First-principles data

Compound  Space group  Case  Method  Remark  Heat of formation [eV atom⁻¹]  experiment
rock-salt MgS  Fm-3m  -  DFT (r2SCAN)  -  -1.7  formation enthalpy -348 kJ/mol (niningerite, 298.15 K)
GaAl2P3  No. 44  -  DFT (LDA)  -  -0.5  -
magnesium chromate  No. 63  -  DFT (r2SCAN)  doubtful: it includes the strain energy of another functional's geometry  -2.2  MgCrO4 (phase not stated): formation enthalpy -318.3 kcal/mol
Pt4S2Se3Te3  No. 156  -  TPSS  doubtful: it includes the strain energy of another functional's geometry  -0.3  -
yttrium monochloride  No. 166  -  DFT (LDA)  -  -1.7  -
BiSbTe3  R3m  -  r2SCAN+D3(BJ)  doubtful: it includes the strain energy of another functional's geometry  -0.2  -
Ge3Si3N8  No. 44  -  DFT (PBEsol)  doubtful: it includes the strain energy of another functional's geometry  -0.6  -
kesterite copper zinc germanium selenide  -  -  DFT (PBE)  doubtful: it includes the strain energy of another functional's geometry  -0.3  -
BaSrF4  No. 129  -  DFT (r2SCAN)  -  -4.2  -
SnSi  No. 160  -  AM05+SOC  doubtful: it includes the strain energy of another functional's geometry  0.2  -
α-SnO  P4/nmm  -  SevenNet-0 (machine-learned potential)  doubtful: it includes the strain energy of another functional's geometry  -1.3  formation enthalpy -280.7 kJ/mol (298 K)
Fe2Co3Ni3  No. 99  -  SevenNet-0 (machine-learned potential)  -  0.0  -
Li9Bi2Sb  No. 71  -  PET-OMAD-S+D3(BJ) (machine-learned potential)  -  -0.7  -
V3IrO8  No. 10  -  BLYP  doubtful: it includes the strain energy of another functional's geometry  -2.1  -
NbWTe4  No. 187  -  DFT (r2SCAN)  doubtful: it includes the strain energy of another functional's geometry  -0.3  -
Sc3Al2InN6  No. 8  -  SevenNet-0 (machine-learned potential)  -  -1.3  -
Cd4Se2STe  No. 6  -  DFT (PBEsol)  -  -0.5  -
Ti4Nb2C3N3  Pm  -  DFT (PBE)  -  -1.1  -
WMoSe2Te2  No. 31  -  r2SCAN+rVV10  doubtful: it includes the strain energy of another functional's geometry  -0.4  -
bismuth telluride  No. 166  ultrathin sheet, 1 layer  vdW-DF-C09  -  -0.1  -
Ga2NP  No. 160  -  PET-MAD-S 1.6 (machine-learned potential)  -  -0.3  -
Mg6S2Se3Te  No. 6  -  DFT (PBEsol)  -  -1.2  -
Si5GeC6  P31m  -  DFT (PBEsol)  -  -0.2  -
defect chalcopyrite ZnGa2Te4  I-4  -  WC  -  -0.3  -
Ge2Sb4SeTe7  Cm  sheet, 1 layer  rev-vdW-DF2  -  -0.1  -
Co2CdSi  No. 123  -  DFT (PBEsol)  doubtful: it includes the strain energy of another functional's geometry  -0.3  -
Zn4Se2STe  No. 25  -  PET-MAD-S 1.6 (machine-learned potential)  -  -0.8  -
hexagonal Ag2O  P-3m1  -  DFT (PBE)  -  0.0  Ag2O (Pn-3m): formation enthalpy -31.05 kJ/mol, or -0.1073 eV/atom (298.15 K)
Al6SiGe  No. 187  -  DFT (LDA)  -  0.1  -
3C-aluminum nitride  -  -  DFT (PBEsol)  -  -1.4  AlN (hexagonal, P63mc): formation enthalpy -1.648 eV/atom (298 K)
PdNiGe2  No. 31  -  DFT (PBEsol)  -  -0.4  -
Al3PN2  No. 36  -  PET-OMAD-S (machine-learned potential)  -  -1.1  -